First-principles data

Task: estimate the TASK result for an O vacancy near the interface of amorphous Al2O3 on SnO(001) (2.6 Å into the amorphous Al2O3 from interface 2, at a site bonded to 3 Al) (remark: one site in one model; a lower structure may be missing; the same calculation in HSE06 missed its lab check).
Answer: effective correlation energy U for defect charge q = +1 -0.51 eV